Simulation summary

Ru4Ga3Ge (space group Pmmm) by r2SCAN meta-GGA -> resistivity–mean free path product along the worst axis 8.27 ×10⁻¹⁶ Ω m²
monoclinic Sr-Cu-Ga compound Sr3Cu2Ga4 (space group No. 12) by r2SCAN meta-GGA -> resistivity–mean free path product along the worst axis 46.7 ×10⁻¹⁶ Ω m²
tetragonal vanadium arsenide (V3As2) (space group No. 83) by r2SCAN meta-GGA -> resistivity–mean free path product along the worst axis 47.4 ×10⁻¹⁶ Ω m², current spin polarization 13 %
orthorhombic La-Y-Ga compound LaYGa3 (space group No. 63) by r2SCAN meta-GGA -> resistivity–mean free path product along the worst axis 63.8 ×10⁻¹⁶ Ω m²